Calculated properties

Formula; Symmetry; System; Method; Result
ZrCuSiAs; P4/nmm; -; r2SCAN, harmonic; "lowest Γ-point optical phonon frequency (r2SCAN, negative if imaginary) 101 cm⁻¹; highest Γ-point phonon frequency without LO-TO splitting (r2SCAN) 327 cm⁻¹; lowest r2SCAN vibrational frequency among modes that double the unit cell (negative for an imaginary mode) 54 cm⁻¹; phonon ω_min (r2SCAN, negative if imaginary, else 0) 0 cm⁻¹; r²SCAN maximum phonon frequency ω_max 331 cm⁻¹; r²SCAN mean phonon frequency 197 cm⁻¹"
Mn₃PaO₆; #1; -; harmonic phonons (r2SCAN, with PBEsol+U's Born charges); "lowest Γ-point optical phonon frequency (r2SCAN, negative if imaginary) 127 cm⁻¹; highest Γ-point phonon frequency without LO-TO splitting (r2SCAN) 622 cm⁻¹; lowest r2SCAN vibrational frequency among modes that double the unit cell (negative for an imaginary mode) 57 cm⁻¹; phonon ω_min (r2SCAN, negative if imaginary, else 0) 0 cm⁻¹; r²SCAN maximum phonon frequency ω_max 654 cm⁻¹; r²SCAN mean phonon frequency 307 cm⁻¹"
Zr₂SnGe₃; #51; -; r2SCAN, harmonic; "lowest Γ-point optical phonon frequency (r2SCAN, negative if imaginary) 47 cm⁻¹; highest Γ-point phonon frequency without LO-TO splitting (r2SCAN) 233 cm⁻¹; lowest r2SCAN vibrational frequency among modes that double the unit cell (negative for an imaginary mode) 28 cm⁻¹; phonon ω_min (r2SCAN, negative if imaginary, else 0) 0 cm⁻¹; r²SCAN maximum phonon frequency ω_max 234 cm⁻¹; r²SCAN mean phonon frequency 157 cm⁻¹"
MgHgF₄; #14; -; r2SCAN, harmonic; "lowest Γ-point optical phonon frequency (r2SCAN, negative if imaginary) 3 cm⁻¹; highest Γ-point phonon frequency without LO-TO splitting (r2SCAN) 532 cm⁻¹; lowest r2SCAN vibrational frequency among modes that double the unit cell (negative for an imaginary mode) -14 cm⁻¹; phonon ω_min (r2SCAN, negative if imaginary, else 0) -14 cm⁻¹; r²SCAN maximum phonon frequency ω_max 596 cm⁻¹"
Y₄Ti₃SnO₁₄; #166; -; r2SCAN, harmonic; "lowest Γ-point optical phonon frequency (r2SCAN, negative if imaginary) -62 cm⁻¹; highest Γ-point phonon frequency without LO-TO splitting (r2SCAN) 784 cm⁻¹; lowest r2SCAN vibrational frequency among modes that double the unit cell (negative for an imaginary mode) -61 cm⁻¹; phonon ω_min (r2SCAN, negative if imaginary, else 0) -62 cm⁻¹; r²SCAN maximum phonon frequency ω_max 810 cm⁻¹"
Ba₂IrO₃; #71; -; r2SCAN, harmonic; "lowest Γ-point optical phonon frequency (r2SCAN, negative if imaginary) 83 cm⁻¹; highest Γ-point phonon frequency without LO-TO splitting (r2SCAN) 695 cm⁻¹; lowest r2SCAN vibrational frequency among modes that double the unit cell (negative for an imaginary mode) 46 cm⁻¹; phonon ω_min (r2SCAN, negative if imaginary, else 0) 0 cm⁻¹; r²SCAN maximum phonon frequency ω_max 791 cm⁻¹; r²SCAN mean phonon frequency 244 cm⁻¹"
FeSi-type RuGe; -; -; r2SCAN, harmonic; "lowest Γ-point optical phonon frequency (r2SCAN, negative if imaginary) 120 cm⁻¹; highest Γ-point phonon frequency without LO-TO splitting (r2SCAN) 298 cm⁻¹; lowest r2SCAN vibrational frequency among modes that double the unit cell (negative for an imaginary mode) 96 cm⁻¹; phonon ω_min (r2SCAN, negative if imaginary, else 0) 0 cm⁻¹; r²SCAN maximum phonon frequency ω_max 314 cm⁻¹; r²SCAN mean phonon frequency 193 cm⁻¹"
Ba(BF₄)F; #31; -; r2SCAN, harmonic; "lowest Γ-point optical phonon frequency (r2SCAN, negative if imaginary) -14 cm⁻¹; highest Γ-point phonon frequency without LO-TO splitting (r2SCAN) 1167 cm⁻¹; lowest r2SCAN vibrational frequency among modes that double the unit cell (negative for an imaginary mode) 19 cm⁻¹; r²SCAN maximum phonon frequency ω_max 1246 cm⁻¹"
MnZr₂Se₄; #12; -; r2SCAN, harmonic; "lowest Γ-point optical phonon frequency (r2SCAN, negative if imaginary) 90 cm⁻¹; highest Γ-point phonon frequency without LO-TO splitting (r2SCAN) 256 cm⁻¹; lowest r2SCAN vibrational frequency among modes that double the unit cell (negative for an imaginary mode) 13 cm⁻¹; phonon ω_min (r2SCAN, negative if imaginary, else 0) 0 cm⁻¹; r²SCAN maximum phonon frequency ω_max 265 cm⁻¹; r²SCAN mean phonon frequency 149 cm⁻¹"
GaSiO3; P-31m; -; r2SCAN, harmonic; "lowest Γ-point optical phonon frequency (r2SCAN, negative if imaginary) 190 cm⁻¹; highest Γ-point phonon frequency without LO-TO splitting (r2SCAN) 828 cm⁻¹; lowest r2SCAN vibrational frequency among modes that double the unit cell (negative for an imaginary mode) 56 cm⁻¹; phonon ω_min (r2SCAN, negative if imaginary, else 0) 0 cm⁻¹; r²SCAN maximum phonon frequency ω_max 943 cm⁻¹; r²SCAN mean phonon frequency 489 cm⁻¹"
Sr₉Sn₃N₂; #164; -; r2SCAN, harmonic; "lowest Γ-point optical phonon frequency (r2SCAN, negative if imaginary) 36 cm⁻¹; highest Γ-point phonon frequency without LO-TO splitting (r2SCAN) 379 cm⁻¹; lowest r2SCAN vibrational frequency among modes that double the unit cell (negative for an imaginary mode) 19 cm⁻¹; phonon ω_min (r2SCAN, negative if imaginary, else 0) 0 cm⁻¹; r²SCAN maximum phonon frequency ω_max 384 cm⁻¹; r²SCAN mean phonon frequency 131 cm⁻¹"
Tl4Si5O12; C2/c; -; r2SCAN, harmonic; "lowest Γ-point optical phonon frequency (r2SCAN, negative if imaginary) -10 cm⁻¹; highest Γ-point phonon frequency without LO-TO splitting (r2SCAN) 1179 cm⁻¹; lowest r2SCAN vibrational frequency among modes that double the unit cell (negative for an imaginary mode) -12 cm⁻¹; r²SCAN maximum phonon frequency ω_max 1190 cm⁻¹"
Sr2Ge3O8; C2/m; -; r2SCAN, harmonic; "lowest Γ-point optical phonon frequency (r2SCAN, negative if imaginary) 59 cm⁻¹; highest Γ-point phonon frequency without LO-TO splitting (r2SCAN) 711 cm⁻¹; lowest r2SCAN vibrational frequency among modes that double the unit cell (negative for an imaginary mode) 44 cm⁻¹; phonon ω_min (r2SCAN, negative if imaginary, else 0) 0 cm⁻¹; r²SCAN maximum phonon frequency ω_max 737 cm⁻¹; r²SCAN mean phonon frequency 374 cm⁻¹"
Ni₂N; #123; -; r2SCAN, harmonic; "lowest Γ-point optical phonon frequency (r2SCAN, negative if imaginary) 211 cm⁻¹; highest Γ-point phonon frequency without LO-TO splitting (r2SCAN) 730 cm⁻¹; lowest r2SCAN vibrational frequency among modes that double the unit cell (negative for an imaginary mode) 74 cm⁻¹; phonon ω_min (r2SCAN, negative if imaginary, else 0) 0 cm⁻¹; r²SCAN maximum phonon frequency ω_max 762 cm⁻¹; r²SCAN mean phonon frequency 301 cm⁻¹"
Sn₃SiO₈; #71; element: Si; r2SCAN, harmonic; "lowest Γ-point optical phonon frequency (r2SCAN, negative if imaginary) 107 cm⁻¹; highest Γ-point phonon frequency without LO-TO splitting (r2SCAN) 829 cm⁻¹; lowest r2SCAN vibrational frequency among modes that double the unit cell (negative for an imaginary mode) 77 cm⁻¹; phonon ω_min (r2SCAN, negative if imaginary, else 0) 0 cm⁻¹; r²SCAN maximum phonon frequency ω_max 853 cm⁻¹; r²SCAN mean phonon frequency 420 cm⁻¹"
Ti3WN6; Cmc21; -; r2SCAN, harmonic; "lowest Γ-point optical phonon frequency (r2SCAN, negative if imaginary) 51 cm⁻¹; highest Γ-point phonon frequency without LO-TO splitting (r2SCAN) 967 cm⁻¹; lowest r2SCAN vibrational frequency among modes that double the unit cell (negative for an imaginary mode) 38 cm⁻¹; phonon ω_min (r2SCAN, negative if imaginary, else 0) 0 cm⁻¹; r²SCAN maximum phonon frequency ω_max 985 cm⁻¹; r²SCAN mean phonon frequency 420 cm⁻¹"